Computed values

Calculations on the reaction [C2H3O2]* + HfCpCl3 → Cl* + [C2H3O2]Hf(C5H5)Cl2* (HfCpCl3 = trichloro(cyclopentadienyl)hafnium) at a full inhibitor layer of acetic acid (bound by AcOH + OH* → C2H3O2* + H2O; 6.7 per nm²), less one molecule per cell, on amorphous HfO2 with 6.7 OH/nm² (1.19 nm² of surface per supercell) with r2SCAN+rVV10 (remark: not checked against measurements; an unconfirmed saddle; one patch of a glass that a learned potential made; other bonds change too) yield a transition-state energy relative to the separated reactants of 0.07 eV and an activation energy Ea referenced to the adsorbed state of 1.21 eV.
With r2SCAN+rVV10, we obtain for the reaction Hf(MeCp)2Me2 → C14H19Hf* + H* (by C-H scission; Hf(MeCp)2Me2 = dimethylbis(methylcyclopentadienyl)hafnium) at a full inhibitor layer of aniline (bound by aniline → C6H6N* + ½ H2; 2.7 per nm²), less one molecule per cell, on clean W(110) (1.48 nm² of surface per supercell) (remark: not checked against measurements) a transition-state energy relative to the separated reactants of -0.62 eV, an activation energy Ea referenced to the adsorbed state of 0.57 eV, a shift of the transition-state energy by the inhibitor, inhibited less uninhibited surface, each at its best site of 1.98 eV and a reaction energy before product desorption, relative to the separated reactants of -1.73 eV.
Calculations on the reaction [C4H9S]* + TiI4 → I* + [C4H9S]TiI3 at a full inhibitor layer of butanethiol (bound by BuSH → C4H9S* + ½ H2; 6.1 per nm²) on clean Cu(111) (1.48 nm² of surface per supercell) with rev-vdW-DF2//r2SCAN+rVV10 (remark: not checked against measurements; a higher saddle may lie on the way; an inhibitor lifts off the surface, over an unknown barrier; includes a rearrangement of the surface; the top may be a constrained point on the way into the layer) yield a transition-state energy relative to the separated reactants of 1.70 eV.
Calculations on the reaction O-[C3H9Si]* + Al(iBu)3 → O-Al(iBu)2* + [C3H9Si]iBu (Al(iBu)3 = triisobutylaluminium) at a full inhibitor layer of (dimethylamino)trimethylsilane (bound by SiMe3(NMe2) + H* → SiC3H9* + C2H7N; 0.7 per nm²) on methylated a-SiO2 (SiOCH model) with 2.8 Si-CH3 and 1.4 OH per nm² (1.45 nm² of surface per supercell) with rev-vdW-DF2//r2SCAN+rVV10 (remark: not checked against measurements; one patch of a glass that a learned potential made; the slab may have a lower form) yield a transition-state energy relative to the separated reactants of 1.15 eV, an activation energy Ea referenced to the adsorbed state of 1.94 eV, a reaction energy before product desorption, relative to the separated reactants of -1.19 eV and an overall energy change of reaction from isolated reactants to isolated products of -0.70 eV.